Simulation summary

- a-Al2O3 with a surface OH coverage of 7.2 per nm², reaction C5H9O2* + H2 → tBuCOOH + H* at a full inhibitor layer of pivalic acid (bound by tBuCOOH + OH* → C5H9O2* + H2O; 3.6 per nm²), A = 1.11 nm² per cell: r2SCAN+rVV10 (remark: one patch of a glass that a learned potential made; the slab has a lower form) newly formed H-Al bond length in the product 1.73 angstrom